r²SCAN on r²SCAN+rVV10 geometries gives a vacuum-separated Hf<sub>0.5</sub>Zr<sub>0.5</sub>O<sub>2</sub> (-111) slab containing 6 cation layers and constructed from the monoclinic structure (space group P21/c) (Hf and Zr in alternate planes, with 2 H2O taken up on each face, doped with 2 La for Hf and 1 O vacancy per 44 Å² cell, dopants in the middle layers) (remark: not checked against measurements) a solution energy (hexagonal La<sub>2</sub>O<sub>3</sub> consumed, monoclinic HfO<sub>2</sub> formed) of 0.994 eV per La.
one-shot HSE06 on r²SCAN+rVV10 orbitals and geometries gives a vacuum-separated HfO<sub>2</sub> (001) slab containing 6 cation planes and constructed from the antipolar orthorhombic structure (space group Pbca) (10.0 × 5.2 × 5.0 Å indexing cell, bare, 1 Hf replaced by La and 1 H in interstitial sites per 52 Å² cell, dopants in the top cation layer) (remark: not checked against measurements) an E<sub>sol</sub> (from H<sub>2</sub>O and hexagonal La<sub>2</sub>O<sub>3</sub>, releasing m-HfO<sub>2</sub>) of -2.174 eV per La.